crystal	space group	system	functional	energy relative to the unstrained structure [meV/atom]	avg. in-plane stress (+ = tension) [GPa]
BaTiTe$_{3}$	P6$_{3}$/mmc	under biaxial strain of +2% in the (0001) plane	PET-MAD-S 1.6 (machine-learned potential)	5.662	1.355